Simulation summary

- K6 O1 Zn3 (C2/m, no. 12), fixed K₆Hg₃O cell: HSE06 computed band gap 0.00 eV
- Ga4BP5 (R3m): PET-OMAD-S (machine-learned potential) shear modulus (Hill average) 50.66 GPa, Young's modulus (Hill average) 127.8 GPa, elastic constant C11 157.8 GPa, elastic constant C12 56.63 GPa, elastic constant C13 45.38 GPa, elastic constant C33 194.2 GPa
- Ga4 S2 Se3 (C2/m, no. 12): HSE06 computed band gap 0.00 eV
- Co1 Pt4 Zn1 (P4/mmm, no. 123): PBEsol magnetic moment 0.45 μB per atom
- Si2CGe (Fmm2), -2.4% uniaxial strain along [001], other dimensions held: PBEsol density of states within about 0.2 eV of the Fermi level 0.061 states/eV per atom, energy relative to the unstrained cell 5.873 meV/atom, uniaxial stress, positive in tension -4.869 GPa
- W2IrRh (P4/mmm): r2SCAN+SOC volume 14.8 Å³ per atom
- MgPb2HgTe4 (Pm): HISS computed smallest direct gap 1.316 eV
- Br2 Cl4 Cs2 S1 (I4/mmm, no. 139): HSE06 bulk modulus 9 GPa
- Co1 Mn1 (Pmma, no. 51), biaxially strained by +0.5% in the (001) plane: PET-OMat-S (machine-learned potential) volume 10.5 Å³ per atom
- Ba1 Cu1 P1 (P6₃/mmc, no. 194): PBEsol (remark: doubtful) resistivity from phonons at 300 K (in the basal plane) 38.60 μΩ cm, resistivity from phonons at 300 K (along c) 91.92 μΩ cm, electron-phonon coupling constant λ 0.175, electrons' mean free path at 300 K 12.18 nm
- CaRuCoAs2 (I-4m2): HSE06 (remark: doubtful: it relaxed to a cell whose proportions differ from the given one's by over 8%) elastic constant C33 126.2 GPa, elastic constant C44 64.57 GPa, Poisson's ratio (Hill average) 0.240, longitudinal speed of sound in a polycrystal 5.344 km/s, transverse speed of sound in a polycrystal 3.126 km/s, elastic Debye temperature 403.4 K
- As1 Na3 Sb2 Sr3 (P6̄2m, no. 189): PBEsol (remark: doubtful) static dielectric constant 17.2
- BaCa2P2 (P-3m1), -1.5% uniaxial strain along [11-20]: r2SCAN computed band gap 1.74 eV
- Cd5 Hg1 S3 Se3 (P3m1, no. 156): PBEsol (remark: doubtful: the gap is so narrow that the bands may be inverted) hole mass (harmonic mean over directions) 0.124 m_e
- BaAgP (P-6m2), -4.5% uniaxial strain along [0001], other dimensions held: LDA computed band gap 0.00 eV
- Al1 Mg1 Rh1 (P6̄2m, no. 189): optB88-vdW density of states within about 0.2 eV of the Fermi level 0.357 states/eV per atom